a Ga dangling bond (backed by three N) near the interface of SiO2 on the polar faces of Al0.25Ga0.75N, 0.6 Å into the Al0.25Ga0.75N from interface 1, the metal face, (0001), of Al0.25Ga0.75N against SiO2, total charge 0, reaction: among the atoms of Ga-H + HF, a step that breaks Ga-H and F-H and forms Al-F and H-H | r2SCAN (remark: one path at one site in one model; a more direct path may be much lower; an end point may not be fully relaxed; the path dips below its start; only H's modes are counted; not checked against measurements) | zero-point correction to the forward barrier (with hydrogen): -0.046 eV | zero-point correction to the forward barrier (with deuterium): -0.033 eV | zero-point correction to the reverse barrier (with hydrogen): -0.061 eV | zero-point correction to the reverse barrier (with deuterium): -0.043 eV | zero-point correction to the reaction energy (with hydrogen): 0.015 eV | zero-point correction to the reaction energy (with deuterium): 0.010 eV
cadmium telluride, Ge_Cd defect, charge +2, atom: Te with 1 Ge at 2.66 Å and 3 Cd at 2.98 Å, 2.7 Å from the defect | PBEsol ΔSCF on r²SCAN geometries (remark: such values missed their lab check, which had only other elements; less sure, as charge may have moved towards the hole) | core-level Te 3d binding-energy shift (relative to the perfect crystal): 0.95 eV
Rh in place of one Si atom 0.6 Å below the Co/Si-terminated CoSi(100) surface | BEEF-vdW on rescaled rev-vdW-DF2 geometries (remark: the same calculation in rev-vdW-DF2 missed its lab check on pure metals; the clean slab may be magnetic) | substitution energy (Rh taken from solid Rh, Si returned to solid Si): 1.59 eV
clean Ge(001) 2×1, reaction SnH4(g) → SnH3* + H* (dissociative adsorption) at the two atoms of one dimer (bare Ge and bare Ge), 2.56 nm² surface cell | RPBE//r²SCAN+rVV10 (remark: r2SCAN+rVV10 missed its lab check on barriers; a barrierless path may exist) | activation barrier (from the adsorbed state): 0.25 eV | transition-state energy (relative to the separated reactants): 0.22 eV | reverse barrier: 1.37 eV
Al4Sb3As (space group P-43m), Ge on As's site, an ordered alloy, in the growth that favours it most, with chemical potentials relative to the elements of 0 eV for Ge and -1.22 eV for As | r²SCAN+rVV10 with HSE06 band edges + a hydrogenic model with r²SCAN's band mass (remark: not checked against measurements) | formation energy with Fermi level at valence band top (charge 0): 0.78 eV
carbon (space group Fd-3m, No. 227), Be_C defect, charge 0, spin 1, about Cs symmetry, nucleus: Be with 4 C at 1.61 to 1.74 Å, part of the defect, 1.74 Å from the atom with the most spin | HSE06 | net p spin on the atom (in its PAW sphere): 0.197 electrons
O vacancy near the o-HfO2(100)/a-SiO2 interface, 1.8 Å into the orthorhombic HfO2 from interface 1, total charge +1, reaction: H in the O vacancy → the vacancy + H on a nearby anion | r2SCAN (remark: one path at one site in one model; not checked against measurements) | forward barrier: 3.15 eV | reverse barrier: 0.24 eV | reaction energy (final less initial state): 2.91 eV
amorphous In-Zn oxide (In:Zn = 1:5), O atom (bonded to 4 Zn; 3.07 Å from the defect) at interstitial H (charge -1; as a hydroxyl; nearest metals Zn at 2.4 Å, Zn at 2.5 Å, Zn at 2.7 Å, Zn at 2.8 Å and In at 2.8 Å) | r2SCAN (remark: such values missed their lab check; a learned potential made the glass; it may ionize in a larger cell; metals trap two of the electrons, and in HSE06 such forms are almost never as stable as charge +1; includes a lasting rearrangement of the glass) | quadrupole coupling C_Q of ¹⁷O: -2.58 MHz | field-gradient asymmetry η: 0.66